Calculated properties

RPBE//r2SCAN+rVV10 run on OH-terminated SiO2(101) (α-cristobalite, single silanols, 4.9 OH nm⁻²), etch step (*O)2HfF2 + H2O(g) → (*O)HfF2(OH) + *OH (H2O breaking the Hf-O back bond; once the site has reacted with 1 HF; Hf in place of the reacting Si atom; the site also has a dative bond to *OH), 1.63 nm² supercell (remark: not checked against measurements; other bonds change too) finished: reaction energy from separated reactants to product at the most favorable site found = 0.02 eV
r2SCAN on r2SCAN+rVV10 geometries run on clean Mo(110), F atom (in F3W; bonded to W, and to Mo of the surface; one of 2 alike) of the adsorbed product of the step WF4* → WF3* + F* (earlier: WF6 dissociates at its bond to F, then the fragment gives F to the face), surface concentration Γ = 0.89 nm⁻² (remark: the product may have lower forms) finished: Bader atomic charge q(F) in the electronic ground state = -0.70 e, Bader charge on core-ionised F, counting the hole's positive charge = -0.05 e, change in adsorbate Bader electron population from the ground state to the core-hole state (overestimates electron transfer) = 0.71
RPBE on r2SCAN geometries run on Mo substituting for Ti in amorphous Ti35Al15N50, averaged over sites (remark: not checked against measurements; a learned potential made the glass; the electronic state varies in some hops; some hops differ from the host atom's; sites were chosen for an easy hop of the host's atom) finished: vacancy-assisted diffusion activation energy measured from the Ti self-diffusion value (difference of migration barriers, less the binding to the vacancy) = 0.28 eV
DD-RSH-CAM run on CuAu-ordered GaAlAs2 (P-4m2, tetragonal), interstitial Si (Si_i), atomically ordered alloy (remark: the guest may have taken a host atom's site) finished: nearest-neighbour Si–As distance, charge state +4 = 2.37 Å
HSE06 (partly with r2SCAN force constants) + T-matrix and Boltzmann transport run on beta-Si3N4, C substitutional on N (C_N), N Wyckoff position 2c (on the triad axis), defect charge: 0, unpaired electrons: 1, 1E20 defects/cc (remark: the same calculation in r2SCAN missed its lab check; leaves out scattering by the defect's spin or reorientation; this method makes the pure crystal's conductivity far too high) finished: average phonon-defect scattering rate at 2 THz due to the mass difference only = 0.00063 ns⁻¹, average phonon-defect scattering rate at 3 THz due to the mass difference only = 0.0043 ns⁻¹, average phonon-defect scattering rate at 4 THz due to the mass difference only = 0.0088 ns⁻¹, average phonon-defect scattering rate at 6 THz due to the mass difference only = 0.065 ns⁻¹, average phonon-defect scattering rate at 8 THz due to the mass difference only = 0.35 ns⁻¹, average phonon-defect scattering rate at 12 THz due to the mass difference only = 2.9 ns⁻¹
r2SCAN+rVV10 run on otherwise bare GaN(10-10), reaction In(CH3)2* → InCH3* + CH3* (decomposition of an adsorbed fragment; the group's CH3 moves to a surface Ga atom that is three or more bonds from its site, and its In atom bonds to a surface N atom that is two bonds from its site) at two bonded surface atoms (Ga-H and N-In(CH3)2), surface cell area 1.32 nm² (remark: the surface rearranged as it relaxed) finished: QTAIM (Bader) charge of the reacting Ga atom at the transition state = 1.62 e, QTAIM (Bader) charge of the reacting N atom at the transition state = -1.66 e, QTAIM (Bader) charge of the reacting In atom at the transition state = 1.41 e, QTAIM (Bader) charge of the reacting C atom at the transition state = -0.50 e
rev-vdW-DF2 run on surface reaction Ru(CH2CHCHCH2)* + O* ⟶ Ru(CH2CHCHCH)* + OH* on the Ru(10-15) slab (remark: this method puts whole depositions too far uphill) finished: reaction energy for separately adsorbed reactants and products = 0.12 eV
RPBE-D3//r2SCAN+rVV10 run on AlEt3 adsorbed on fluorinated α-Al2O3(0001), with 15.3 bridging F per nm², non-dissociative adsorption, θ = 0.73 nm⁻² (remark: not checked against measurements; counts from the monomer, though the vapour can be largely dimers) finished: adsorption energy (negative if bound) = -0.57 eV
PBE0-D3(BJ)//ωB97X-D3(BJ) run on gas-phase dissociative ionization e⁻ + GeMe3Cl → GeMe3⁺ + Cl + 2 e⁻ (remark: not checked against measurements) finished: 0 K thermochemical threshold energy = 10.71 eV
HSE06 on r2SCAN geometries run on amorphous indium gallium zinc oxide with an atomic ratio of In:Ga:Zn = 2:1:1, Ga atom (bonded to 5 O; 4.00 Å from the defect) at an O vacancy (charge 0; the missing O was bonded to 2 In and 2 Zn; nearest metals In at 1.3 Å, In at 1.8 Å, Zn at 2.3 Å, Zn at 2.7 Å and Ga at 3.5 Å) (remark: such values missed their lab check; a learned potential made the glass; includes a lasting rearrangement of the glass; the sign means little, as η is near 1) finished: C_Q (e²qQ/h) of ⁷¹Ga = -19.7 MHz
binary-encounter-Bethe (BEB) theory on Hartree-Fock orbitals with an ωB97M-V threshold run on gaseous SnH3(SiH3), name: trihydrido(silyl)tin (remark: not checked against measurements) finished: total electron-impact ionization cross section at 12 eV = 0.385 Å², total electron-impact ionization cross section at 15 eV = 1.96 Å², total electron-impact ionization cross section at 20 eV = 4.58 Å², total electron-impact ionization cross section at 30 eV = 7.88 Å², total electron-impact ionization cross section at 50 eV = 9.67 Å², total electron-impact ionization cross section at 70 eV = 9.57 Å²
PBEsol run on Al3Zr (I4/mmm), randomly placed Al atoms on Zr sites, D023 structure, 2.9 per 100 lattice sites, or 12% of the Zr sites finished: RMS atomic displacement from lattice sites = 0.06 Å, largest principal strain against the perfect crystal at equal volume (in any cell, uncertain by up to 2 points) = 0.6 %